## C$_{5}$ErNb$_{4}$ [C2/m, monoclinic]
linear response in r2SCAN results
electron-phonon coupling λ: 0.98